Simulation summary

According to PBE0-D3(BJ)//ωB97X-D3(BJ), the gas-phase dissociative electron attachment e⁻ + P(iPr)3 → P(iPr)2⁻ + iPr (remark: not checked against measurements) has a thermochemical threshold energy at 0 K of 1.81 eV.

According to PBE0-D3(BJ)//ωB97X-D3(BJ), the gas-phase dissociative ionization e⁻ + Te(NHMe)(NEtMe) → Te(NEtMe) + NHMe⁺ (rearranged) + 2 e⁻ (remark: not checked against measurements) has a thermochemical threshold energy at 0 K of 7.98 eV.

According to r2SCAN-D4//ωB97X-D3(BJ), the gas-phase dissociative electron attachment e⁻ + Ni(OH)(hfac) → Ni(hfac)⁻ + OH (hfac: hexafluoroacetylacetonato) (remark: not checked against measurements; the double hybrid and the other functionals disagree; a ground state's spin is unsure) has a thermochemical threshold energy at 0 K of 1.90 eV.

According to ωB97M-V//ωB97X-D3(BJ), the gas-phase ion-pair formation e⁻ + MgCp2(NH3) → MgCp2⁻ + NH3⁺ + e⁻ (remark: not checked against measurements) has a thermochemical threshold energy at 0 K of 10.91 eV.

According to CCSD(T)//ωB97X-D3(BJ), the gas-phase dissociative ionization e⁻ + CrO2H(OiPr) → Cr(O)H(OiPr)⁺ + O + 2 e⁻ (remark: not checked against measurements; some of this molecule's thresholds have a large triples correction) has a thermochemical threshold energy at 0 K of 13.88 eV.

At the CCSD(T)//ωB97X-D3(BJ) level, the gas-phase dissociative ionization e⁻ + BCl2(dmae) → BCl(dmae) + Cl⁺ + 2 e⁻ (dmae: 2-dimethylaminoethoxo) (remark: not checked against measurements) shows a thermochemical threshold energy at 0 K of 18.05 eV.

At the ωB97M-V//ωB97X-D3(BJ) level, the gas-phase dissociative electron attachment e⁻ + AsMe2(SiMe3) → AsMe2⁻ + SiMe3 (remark: not checked against measurements) shows a thermochemical threshold energy at 0 K of 2.23 eV.

At the B2GP-PLYP-D3(BJ)//ωB97X-D3(BJ) level, the gas-phase dissociative ionization e⁻ + Zn(dmp)2 → Zn(dmp) + dmp⁺ (rearranged) + 2 e⁻ (dmp: 3-dimethylaminopropyl) (remark: not checked against measurements) shows a thermochemical threshold energy at 0 K of 8.23 eV.

At the PBE0-D3(BJ)//ωB97X-D3(BJ) level, the gas-phase dissociative ionization e⁻ + BMe3(SMe2) → BMe3⁺ + Me2S + 2 e⁻ (remark: not checked against measurements) shows a thermochemical threshold energy at 0 K of 9.98 eV.

According to ωB97M-V//ωB97X-D3(BJ), the gas-phase dissociative electron attachment e⁻ + Ti(GeH3)(NMe2)3 → Ti(NMe2)3 + GeH3⁻ (remark: not checked against measurements) has a thermochemical threshold energy at 0 K of 0.73 eV.

According to CCSD(T)//ωB97X-D3(BJ), the gas-phase dissociative ionization e⁻ + SnF4(AsH3) → SnF3(AsH3) + F⁺ + 2 e⁻ (remark: not checked against measurements) has a thermochemical threshold energy at 0 K of 22.10 eV.

According to PBE0-D3(BJ)//ωB97X-D3(BJ), the gas-phase dissociative ionization e⁻ + Ti(vinyl)(NMe2)3 → Ti(vinyl)(NMe2)2⁺ + NMe2 + 2 e⁻ (remark: not checked against measurements) has a thermochemical threshold energy at 0 K of 9.04 eV.